Computed values

Within DFT-r2SCAN, the (110) face of Co2 Fe2 Ni1 in #107 (5.2 Å film) is found to have a work function of 4.46 eV. Within DFT-PBEsol, the Cd_{Tl} defect in Cl6 Ge1 Tl1 V1 in #149 (25% Cd) is found to have a lattice constant a of 6.558 Å, a lattice constant c of 6.442 Å and a change in volume per atom of -3.882 %. Within DD-RSH-CAM, the Zn_{Ga} defect in GaNbO4 (gallium niobate) in #82 (1 in 4) is found to have a calculated widest gap near the Fermi level of 6.535 eV, a calculated gap between filled and empty levels of 1.603 eV, a net spin moment of the cell of 1 μB and a largest spin moment on one atom of 0.252 μB. The Se_{Te} defect in Hf3 Te1 in #1 (1 in 8) was studied in DFT-PBEsol, where its density of states within about 0.4 eV of the Fermi level equals 0.677 states/eV per atom. The (100) surface of CdHgS2 in P-4m2 (14.5 Å film) was studied in DFT-r2SCAN, where its electron affinity equals 4.87 eV. Within DFT-r2SCAN, the Pb_{Co} defect in L10 CoPt in #123 (1 in 16) (remark: doubtful) is found to have a net spin moment of the cell of 36.37 μB. Within DFT-r2SCAN, C1 Ga1 Zr4 in #124 is found to have a density of 6.979 g/cm³, a mean distance to the nearest neighbour of 2.581 Å, a lattice constant a of 6.283 Å, a lattice constant c of 5.385 Å and a mean distance from C to its 10 nearest neighbours of 2.585 Å. Within HISS, Ge substituting for N (site 4 of 6) in SrMoN3 in P1 (1 in 18) is found to have a calculated widest gap near the Fermi level of 1.250 eV, a calculated gap between filled and empty levels of 1.250 eV, a net spin moment of the cell of 1 μB and a largest spin moment on one atom of 0.430 μB. Within DFT-r2SCAN, a neutral Ba vacancy (site 2 of 2) in Ba3YNb2O9 in P-3m1 (30-atom cell) is found to have a mean outward shift of the defect site's first shell of neighbours of 0.051 Å and a largest shift of a host atom of 0.112 Å. AlGaTe2 in Cm was studied in r2SCAN+D3(BJ) (remark: doubtful), where its mean electron effective mass equals 0.28 m_e. Within HSE03, Al2 Ca1 Mg5 in #12 is found to have a calculated band gap of 0.00 eV. Within DFT-PBEsol, In3Ge in I4/mmm is found to have a volume of 23.6 Å³/atom. Within HISS, the Si_{Sb} defect in half-Heusler ErNiSb (1 in 8) is found to have a largest spin moment on one atom of 3.019 μB. Within WC, the Ge_{Cl} (q = 0) defect (site 2 of 2) in Cl6 Ge1 Li2 Pb1 in #146 (40-atom cell, from the pure elements) (remark: doubtful: it includes the strain energy of another functional's geometry) is found to have a formation energy of 4.25 eV. A neutral Zn vacancy in HfRh2Zn in Fm-3m (32-atom cell) was studied in DFT-r2SCAN, where its mean outward shift of the defect site's first shell of neighbours equals -0.002 Å and its largest shift of a host atom equals 0.026 Å. Within DFT-r2SCAN, the As_{B} (q = 0) defect in As1 B2 P1 in #115 (32-atom cell) is found to have a mean outward shift of the defect site's first shell of neighbours of 0.323 Å and a largest shift of a host atom of 0.371 Å.